DFT results

PBEsol run on AgBr5ClInRb2 (#107) finished: crystal density = 4.409 g/cm³, mean nearest-neighbour (NN) spacing = 2.862 angstrom, a-axis lattice constant = 7.682 angstrom, length of lattice vector c = 10.57 angstrom, average distance from Br to its 2 nearest neighbors = 2.717 angstrom, average distance from Cl to its 2 nearest neighbors = 2.573 angstrom